- Mo6CoIr [Pm-3]: DFT (PBEsol) density of states within about 0.4 eV of the Fermi energy 1.099 states/eV per atom, spin polarization P close to the Fermi level -7.35 %, largest atomic spin magnetic moment 1.233 Bohr magnetons, ΔE_mix vs. Pm3̄n Mo₃Ir and Pm3̄n Mo₃Co 5.694 meV atom⁻¹
- Sr2GaSbP [P21/m], (010) surface, 6.6 Å film: hybrid DFT (HSE06) electron work function 3.63 eV
- (100)-oriented PbB₂Se₄ surface [I422, #97], d_slab = 3.7 Å: hybrid DFT (HSE06) VBM depth below vacuum 5.69 eV
- InNbO4 [P2/c]: SCAN+rVV10 theoretical lowest direct bandgap 3.926 eV
- Zr₃Fe₂Au [P4/mmm, #123]: DFT (PBEsol) E_f -0.33 eV atom⁻¹
- Pt₃Se₄ [I4₁/amd, #141], antimony incorporated on the platinum sublattice (6-fold site), 1 of 12 replaced: TM (remark: doubtful: it includes the strain energy of another functional's geometry) ΔE_sub 0.83 eV
- (101̄0)-oriented Mg₅Zn surface [R32, #155], d_slab = 7.7 Å: hybrid DFT (HSE06) theoretical band gap 0.00 eV
- (001)-oriented CoGa₂Al₆ surface [Immm, #71], d_slab = 6.2 Å: PBEsol+DMFT highest long-lived on-site d-electron moment in the paramagnetic (PM) phase 0.066 Bohr magnetons, max. instantaneous d moment 1.297 Bohr magnetons, mass enhancement m*/m 1.057